compound & system & functional & remark & SAM packing density with the lowest energy per adsorbate (3.75 vs 4.28 vs 5) [molecules/nm²] \\
\hline
bare Pt(111) & ordered monolayer of the thiol C7H8S (R-SH → RS* + ½ H2, R = benzyl) & BEEF-vdW on rev-vdW-DF2 geometries & this kind of calculation missed its lab check & 3.75 \\